Relaxed structures from a DFT study of an ordered monolayer of the phosphonic acid C6H6F9O3P (R-PO(OH)2 → RPO3H* + H*, R = 1H,1H,2H,2H-perfluorohexyl, H* on a surface anion) on bare rutile TiO2(110)

They can include metastable forms, forms that only their symmetry keeps from distorting, and reference structures, such as a clean host or a free molecule. Many lattices were held, and may come from another functional. Learned potentials proposed many of the starting structures, and made any amorphous part.

A slab (12 C, 18 F, 22 H, 71 O, 2 P and 30 Ti atoms), relaxed in rev-vdW-DF2 with the first 45 atoms held:
155
Lattice="-13.3526 -1.7434 0 1.4492 -6.9734 0 0 0 42" pbc="T T F"
H -11.21 -8.213 1
H -8.829 -6.47 1
H -6.449 -4.726 1
H -4.068 -2.983 1
H -1.687 -1.239 1
H -5.703 -7.205 1.433
O -9.419 -7.135 1.391
H -3.322 -5.462 1.433
O -7.039 -5.392 1.391
H -11.913 -3.719 1.433
H -0.941 -3.719 1.433
O -4.658 -3.648 1.391
H -9.533 -1.975 1.433
O -13.249 -1.905 1.391
O -2.277 -1.905 1.391
O -2.846 -6.102 2.001
O -11.438 -4.358 2.001
O -0.466 -4.358 2.001
O -9.057 -2.615 2.001
O -6.676 -0.872 2.001
O -7.583 -7.125 3.27
Ti -9.523 -6.973 3.27
Ti -4.037 -6.973 3.27
O -11.463 -6.822 3.27
O -0.491 -6.821 3.27
O -5.202 -5.382 3.27
Ti -7.142 -5.23 3.27
Ti -1.656 -5.23 3.27
O -9.082 -5.078 3.27
O -2.821 -3.639 3.27
Ti -10.247 -3.487 3.27
Ti -4.761 -3.487 3.27
Ti 0.725 -3.487 3.27
O -6.701 -3.335 3.27
O -11.413 -1.895 3.27
O -0.441 -1.895 3.27
Ti -7.867 -1.743 3.27
Ti -2.381 -1.743 3.27
O -4.321 -1.591 3.27
Ti 0 0 3.27
O -2.846 -6.102 4.538
O -11.438 -4.358 4.538
O -0.466 -4.358 4.538
O -9.057 -2.615 4.538
O -6.676 -0.872 4.538
O -9.52 -6.997 5.312
O -7.124 -5.242 5.302
O -4.726 -3.48 5.307
O -2.371 -1.752 5.314
O -13.319 -1.743 5.316
Ti -8.352 -6.139 6.471
O -4.787 -5.963 6.54
O -9.481 -4.523 6.547
Ti -5.892 -4.331 6.48
O -7.097 -2.778 6.545
Ti -1.169 -0.857 6.479
O -7.156 -7.704 6.557
O -11.86 -6.261 6.555
O -0.895 -6.257 6.557
Ti -2.837 -6.108 6.636
Ti -11.428 -4.377 6.592
Ti -0.447 -4.355 6.596
O -2.387 -4.202 6.558
Ti -3.538 -2.614 6.622
O -10.981 -2.471 6.582
O -0.007 -2.467 6.556
O -4.728 -1.033 6.574
Ti -6.671 -0.871 6.578
Ti -10.688 -7.869 6.653
Ti -9.033 -2.634 6.66
O -7.129 -5.236 7.837
O -9.483 -6.967 7.885
O -4.755 -3.527 7.87
O -13.348 -1.749 7.872
O -2.357 -1.741 7.866
O -2.871 -6.061 8.537
O -0.434 -4.351 8.549
O -11.42 -4.38 8.554
O -9.01 -2.648 8.57
O -6.705 -0.877 8.552
Ti -7.138 -5.237 9.614
O -4.345 -1.603 9.739
O -0.479 -6.81 9.831
Ti -1.612 -5.148 9.794
Ti -10.292 -3.549 9.804
O -11.396 -1.907 9.8
Ti -2.388 -1.69 9.782
Ti -0.009 -0.002 9.826
Ti -9.509 -6.992 9.889
Ti -4.083 -7.006 9.889
O -11.43 -6.801 9.852
O -5.215 -5.395 9.941
O -2.798 -3.627 9.858
Ti -4.766 -3.491 9.869
O -0.463 -1.883 9.913
O -7.55 -7.101 9.967
O -9.035 -5.093 9.953
O -6.702 -3.386 9.961
Ti -7.805 -1.709 9.962
Ti -12.622 -5.235 10.064
O -2.76 -6.189 11.142
O -0.509 -4.357 11.126
O -11.425 -4.301 11.131
O -6.625 -0.906 11.092
O -9.066 -2.623 11.173
H -2.242 -6.847 11.667
O -11.814 -8.589 11.817
O -4.531 -3.384 11.829
O -2.707 -1.577 11.84
O -9.626 -7.219 11.9
H -9.415 -2.271 12.018
H -1.602 -3.985 12.419
H -11.403 -3.282 12.446
P -10.588 -8.167 12.641
P -3.391 -2.715 12.628
O -2.3 -3.746 13.108
O -11.27 -2.51 13.098
H -5.908 -3.325 13.735
H 0.171 -6.268 13.825
H -4.591 -1.101 13.833
H -11.275 -6.285 13.858
C -11.141 -7.342 14.14
C -4.172 -2.08 14.121
C -5.299 -3.008 14.597
C 0.892 -6.19 14.653
F -8.269 -3.187 14.743
H -10.34 -7.395 14.894
H -3.412 -1.911 14.898
F -1.892 -6.007 15.057
H -4.902 -3.915 15.077
F -6.652 -1.104 15.06
H -0.411 -0.227 15.07
F 0.151 -4.011 15.289
C -6.225 -2.314 15.573
C 0.284 -5.315 15.733
C -7.499 -3.158 15.883
F -10.595 -2.735 16.114
C -1.129 -5.807 16.182
F -7.112 -4.443 16.164
F -2.283 -3.733 16.441
F -4.081 -5.853 16.709
F -12.254 -7.021 16.844
F -0.969 -7.022 16.802
F -5.584 -2.043 16.769
F -9.802 -4.602 16.963
F -8.515 -1.298 17.012
C -1.932 -4.862 17.132
C -9.831 -3.256 17.102
C -8.385 -2.657 17.069
C -3.257 -5.461 17.711
F -1.149 -4.505 18.188
F -7.775 -2.992 18.242
F -10.404 -2.954 18.287
F -3.883 -4.501 18.428
F -3.012 -6.513 18.517
